Simulation summary

At the HSE06 ΔSCF on r2SCAN+rVV10 geometries level, a surface Hf atom (bonded to 6 O, and to Cl of the adsorbate; 3.1 Å below the adsorbate-free surface's top heavy atom) beside the adsorbed product of the step O-H* + HfCl4 → O-HfCl3* + HCl on OH-terminated amorphous HfO₂ (6.7 OH nm⁻²) (surface concentration Γ = 0.84 nm⁻²) (remark: its lab check passed, but had no case like this; one small patch, and a learned potential made the glass; the product may have lower forms; less sure for a transition metal in a compound) shows a binding energy offset of the hafnium 4f7/2 photoemission peak from the substrate's own peak of 0.57 eV.